DFT results

Compound	Symmetry	Case	Theory	Result
ordered HfS0.5Se1.5	P3m1	-	DFT (LDA)	CBM effective mass 0.44 m_0
ordered Si0.5Ge0.5	R3m	+2.4% isotropic strain within the (0001) plane	Tersoff (force field)	lowest optical-branch frequency at the BZ center (negative for an imaginary mode) 168.9 1/cm